First-principles data

We ran CCSD(T)//ωB97X-D3(BJ) on the gas-phase dissociative electron attachment e⁻ + GeHMeCl → GeHMe⁻ + Cl (remark: not checked against measurements) and found that its thermochemical threshold energy at 0 K is 2.28 eV. When the reaction MoCl2Br(g) + e⁻ → MoClBr⁺(g) + Cl(g) + 2e⁻ is calculated with ωB97M-V//ωB97X-D3(BJ) (remark: not checked against measurements), the thermochemical threshold energy at 0 K is 12.52 eV. We ran ωB97M-V//ωB97X-D3(BJ) on the gas-phase dissociative electron attachment e⁻ + triaz → (CH3)2CHNNN⁻ + iPr (parent molecule: the neutral radical of the 1,3-diisopropyltriazenido ligand) (remark: not checked against measurements) and found that its thermochemical threshold energy at 0 K is 0.61 eV. When the gas-phase dissociative electron attachment e⁻ + SiMe(OSiH3) → Si(OSiH3)⁻ + CH3 is calculated with ωB97M-V//ωB97X-D3(BJ) (remark: not checked against measurements), the thermochemical threshold energy at 0 K is 2.57 eV. When the gas-phase ion-pair formation e⁻ + GaMe2(NSi2H6) → GaMe2⁺ + NSi2H6⁻ + e⁻ is calculated with r²SCAN-D4//ωB97X-D3(BJ) (remark: not checked against measurements), the thermochemical threshold energy at 0 K is 7.20 eV. When the gas-phase ion-pair formation e⁻ + GeMe3(NEt2) → GeMe3⁻ + NEt2⁺ (rearranged) + e⁻ is calculated with ωB97M-V//ωB97X-D3(BJ) (remark: not checked against measurements), the thermochemical threshold energy at 0 K is 7.05 eV. We ran B2GP-PLYP-D3(BJ)//ωB97X-D3(BJ) on the reaction CrOCl2(g) + e⁻ → CrOCl⁻(g) + Cl(g) (remark: not checked against measurements; spin-contaminated) and found that its thermochemical threshold energy at 0 K is 1.81 eV. When the gas-phase dissociative electron attachment e⁻ + SnMe2I → SnMeI + CH3⁻ is calculated with PBE0-D3(BJ)//ωB97X-D3(BJ) (remark: not checked against measurements), the thermochemical threshold energy at 0 K is 1.49 eV.